DFT results

Task: estimate the MACE-MPA-0 (machine-learned potential) result for tetragonal Au$_3$Ir$_3$Mn$_2$ in P$\bar{4}$m2 (remark: without LO-TO splitting).
Answer: maximum zone-center phonon frequency (no LO-TO splitting) 209 cm-1